{"formula": "Ba2Mn2O5", "sg": "Pbam, No. 55", "xc": "r2SCAN+U", "average Ba Bader charge [e]": 1.54, "average Mn Bader charge [e]": 1.72, "average O Bader charge [e]": -1.31}
{"formula": "MnFeAlSi", "sg": "Pmmm, No. 47", "xc": "r²SCAN", "average Mn Bader charge [e]": 0.01, "average Fe Bader charge [e]": -0.48, "average Al Bader charge [e]": 1.79, "average Si Bader charge [e]": -1.33}